SiHCl2 adsorbed on Ni-terminated δ-Ni2Si(100) (axes b < a < c) precovered with 2.9 PF3 per nm², 1.05 nm² of surface per periodic cell by rev-vdW-DF2 (remark: the layer rearranges into a higher form than its reference, and a lower one may exist) -> d(Si_ads–Ni_surf), shortest 2.23 Å, d(H_ads–Ni_surf), shortest 1.61 Å, d(Cl_ads–Ni_surf), shortest 2.32 Å, max. Cl-Si bond length (adsorbate) 2.19 Å, d_Si–H of the adsorbed species 1.66 Å
argutite (GeO2), interstitial W diffusion, path: the lowest for long-range travel along one line, charge +3 by DFT-HSE06 (remark: not checked against measurements) -> migration energy ΔEm 2.38 eV
amorphous In-Ga-O with In:Ga = 3:1, metal atom (of those within 4 Å) whose 1s level changes most at interstitial H (charge +1) by HSE06 on r2SCAN geometries (remark: such values missed their lab check; a learned potential made the glass; some sites aren't minima in HSE06; some sites include a lasting rearrangement of the glass) -> gallium-71 quadrupolar coupling magnitude C_Q averaged across 8 sites where the atom is gallium 19.2 MHz, minimum magnitude of C_Q(⁷¹Ga) over 8 such Ga sites 13.2 MHz, maximum magnitude of C_Q(⁷¹Ga) over 8 such Ga sites 27.0 MHz, site-to-site variation (1σ) in the magnitude of the ⁷¹Ga nuclear quadrupole coupling constant C_Q among 8 gallium sites 4.7 MHz, average absolute ⁷¹Ga C_Q of the 4 Ga sites with 4 O bonds 21.6 MHz, average absolute ⁷¹Ga C_Q of the 3 Ga sites with 5 O bonds 16.8 MHz
Si2N2O (space group Cmc21, orthorhombic), Co substitutional on Si, charge -2, spin 3/2, about C1 symmetry, nucleus: Co with 1 O at 1.87 Å and 3 N at 1.95 to 1.96 Å, part of the defect and with the most spin by PBEsol on HSE06 geometries (remark: not checked against measurements) -> ⁵⁹Co nuclear quadrupole coupling constant 61.9 MHz
intermediate of the gas-phase ligand exchange Ni(acac)2 + SiCl4 → Ni(acac)Cl + SiCl3OC(CH3)(CHC(CH3)(O)), triplet, with both the old and the new bonds; acac: acetylacetonate by r2SCAN-D4//ωB97X-D3(BJ) (remark: not checked against measurements; a ground state's spin is unsure) -> ΔH(298 K) relative to separated reactants -26.6 kJ/mol
Si(100)-(2×1), with one H on each dimer atom, band of the Si-H stretch of SiH bonded to three Si (3 modes per cell) at the reacting site before the step Si-H* + Hf(NEt2)4 → Si-Hf(NEt2)3* + HNEt2, 1.2 nm² cell by r2SCAN+rVV10 -> minimum harmonic wavenumber among the band's modes 2152 cm⁻¹, upper end of the band's harmonic frequency range 2160 cm⁻¹, harmonic vibrational frequency for an electric field normal to the surface 2160 cm⁻¹, ν̃_harm for in-plane polarised light 2154 cm⁻¹
amorphous In-Ga-Zn-O (In:Ga:Zn = 1:3:2), O atom (neighbours Ga at 1.91 Å (which has 5 O), Ga at 1.92 Å (4 O), Zn at 1.97 Å (4 O), Ga at 2.28 Å (5 O); 3.67 Å from the defect) at interstitial H (charge -1; as H on metal; nearest metals Ga at 1.8 Å, Zn at 1.8 Å, Zn at 2.8 Å, In at 2.9 Å and Ga at 3.1 Å) by r2SCAN ΔSCF (remark: not checked against measurements; a learned potential made the glass; usually not the lowest form at this charge; without the cell's charged background, about 0.2 eV higher per unit of positive charge) -> ΔBE(O 1s) relative to the O mean in the defect-free film -0.59 eV
rutile-structured SnO2(110) after surface fluorination to 9.3 F/nm², reaction Sn* + 4 F* + CO(g) → Sn vacancy + SnF4(CO)(g) at a top Sn atom (originally bonded to 5 O and 1 F), simulation cell with a 1.29 nm² cross-section parallel to the surface by ωB97M-V//r2SCAN+rVV10 (remark: not checked against measurements; sensitive to the slab's thickness) -> overall reaction energy per atom removed 5.72 eV
wurtzite ZnO:Sc with 12.5% cation-site substitution and 6.25% of cation sites vacant for charge compensation, fully relaxed Zn39Sc6O48 supercell, one special quasi-random structure by DFT (LDA) -> a lattice parameter 3.236 Å, c-axis length 5.058 Å
TaC (space group Fm-3m, cubic), Br bound to the Ta vacancy, Br adjacent to 5 Ta and 9 C, with off-site displacement of host C by PBEsol on rescaled r2SCAN geometries (remark: not checked against measurements; the small cell strains the interstitial, raising its energy) -> interstitial Br–vacancy binding energy without zero-point correction (positive = attractive) 5.85 eV, vacancy trap binding energy for the bromine interstitial (attraction positive, r2SCAN ZPVE included) 5.85 eV
bare β-Si3N4(0001), band of the antisymmetric C-H stretch of CH3 bonded to N (the highest in wavenumber of 3 such; one mode per cell) at the reacting site after the step SiMe3(NMe2) → SiMe3* + NMe2*, 1.5 nm² cell by rev-vdW-DF2 (remark: the product may have lower forms) -> mean length of the bonds involved in the stretch 1.097 Å
MoBr4 on Mo(110) with 10.7 preadsorbed O atoms per nm², 1.12 nm² of surface per periodic cell by rev-vdW-DF2 (remark: this method missed its lab check on clean surfaces; a bond is so stretched that an adsorbate may be little more than its pieces; the layer rearranges into a higher form than its reference, and a lower one may exist; it may split as it lands; an adsorbed state may be short-lived; the layer has a lower arrangement that the search missed) -> shift in adsorption energy vs. the clean surface (positive if weaker) 3.23 eV
bilayer of a-HfO2 on top of a-Al2O3, O atom (bonded to 4 Hf at 2.00 to 2.37 Å; 2.2 Å from the defect's centre; 2.2 Å into the amorphous HfO2 from the interface) at an O vacancy (charge 0; 0.5 Å into the amorphous HfO2 from the interface) in a stack by r2SCAN ΔSCF on HSE06 geometries (remark: atoms' shifts narrowly missed their lab check; one small model of the interface) -> change in the same atom's O 1s binding energy on introducing the defect 0.39 eV
Ru(CH2CHCHCH2)(CO)3* → Ru(CO)3* + CH2CHCHCH2* on Ru(0001) precovered with 10.1 O atoms/nm², 1.59 nm² of surface per periodic cell by harmonic transition-state theory on rev-vdW-DF2 (remark: this method missed its lab check on clean surfaces' barriers; the barrier may be too high, as the path starts above the reactants' lowest state; only an estimate, as no saddle converged; may be too fast, as any rise to the separated fragments isn't counted) -> log10 of the reactive sticking coefficient at 300 °C, neglecting site blocking by the layer 0.0
Ge–Si bond cleavage in Ge(SiH3)2(OH)-SiH3 (a cluster model of SiGe) by aqueous F⁻ in the presence of NH4⁺, explicit solvation by 3 extra waters, 1 molar etchant in preassociated form, direct channel, not via an adduct by PBE0-D3(BJ)/SMD//B3LYP-D4 (remark: this method missed its lab check; the change with temperature is unreliable; rough, as its top isn't a saddle; ωB97M-V's barriers for Ge and SiGe are far above those from measured etch rates) -> decadic logarithm of the Eyring–Polanyi rate per bond in s⁻¹ at 80 °C with the pre-formed etchant complex at 1 mol dm⁻³ -10.5
monoclinic ZrO2 (space group P21/c, monoclinic), Cd substitutional on Zr, total magnetic moment 2 μB for q = +2 and 1 μB for q = +1 by HISS (remark: the same atoms are lower as another defect; such values missed their lab check) -> emission FWHM at 0 K for electron capture in charge state +2 0.56 eV
alpha-cristobalite SiO2 (101) surface carrying 4.9 × 10¹⁴ single silanols/cm², band of the bend of OH bonded to Si (mixed with the symmetric Si-O stretch of OH bonded to Si; the 6th highest in wavenumber of 6 such; one mode per cell) at the reacting site before the step Si-O-H* + HfCl4 → Si-O-HfCl3* + HCl (earlier: SiCl4 binds at O-H and loses Cl as HCl, then H2O replaces the grafted group's Cl with OH, releasing HCl (three times)), cell covering 1.6 square nanometres by rev-vdW-DF2 (remark: not checked against measurements) -> out-of-plane IR intensity per cell 53 km/mol
the reaction Sc(Me-amd)2* → Sc(Me-amd)* + Me-amd* on Sc/Si-terminated ScSi(010) (axes c < a < b), Me-amd: N,N'-dimethylacetamidinate by optB88-vdW//rev-vdW-DF2 (remark: this method puts whole depositions too far uphill) -> ΔrE for separately adsorbed species 1.29 eV
BeSe (space group F-43m, cubic), (111)[-1-12] shear loading, all other σij = 0 by RPBE -> Cauchy shear stress τ under 21% shear deformation 10.5 GPa, Cauchy shear stress τ under 24.5% shear deformation 11.9 GPa, Cauchy shear stress τ under 28% shear deformation 12.7 GPa, Cauchy shear stress τ under 29.8% shear deformation 12.7 GPa
first-order saddle point on the gas-phase protolysis pathway from WH2(O)Cl2 + H2 to WH3(O)Cl + HCl, reaction path with spin multiplicity 1 by ωB97X-V -> forming H–Cl bond length 1.50 Å, Mayer's bond order for the nascent hydrogen-chlorine bond 0.51
bare HfO2(-111) slab of the monoclinic polymorph, reaction MoCl5 → MoCl4* + Cl* (dissociative adsorption), cell cross-section 1.31 nm² parallel to the surface by r2SCAN+rVV10 (remark: not checked against measurements; the product has a lower form) -> E_rxn (product vs. separated reactants) -3.83 eV
reaction TiBr4(g) + 3 SiH3CH3(g) → TiSi(s) + 2 SiBr2(g) + 3 H2(g) + 3 CH4(g) by RPBE//rev-vdW-DF2 (remark: this method missed its lab check, putting depositions too far uphill) -> ΔE_elec of reaction 2.03 eV, Gibbs free energy of reaction at 200 °C and 1 bar partial pressure of each gas -0.23 eV, Gibbs free energy of reaction at 300 °C and 1 bar partial pressure of each gas -0.69 eV, Gibbs free energy of reaction at 400 °C and 1 bar partial pressure of each gas -1.15 eV
Bi3SbTe6 (space group R-3m, rhombohedral), B interstitial, ordered alloy, under the most favorable growth conditions for the defect, Δμ_B = 0 eV relative to the elemental phase by r2SCAN+rVV10 with HSE06 band edges + a hydrogenic model with r2SCAN's band mass (remark: a lower state may be missing; not checked against measurements) -> defect formation energy at the valence band maximum (q = 0) 2.49 eV
unsaturated bond on a Ga atom bonded to three N atoms, close to the interface of HfO2 on GaN(0001), 0.7 Å into the GaN from interface 1, the Ga face, (0001), of GaN against HfO2, total charge 0, reaction: Ga-H → bare Ga + H on a nearby anion by DFT-HSE06 (remark: one path at one site in one model; the products have a lower arrangement; not checked against measurements) -> activation energy of the reverse reaction 0.16 eV, reaction energy, ΔE 2.04 eV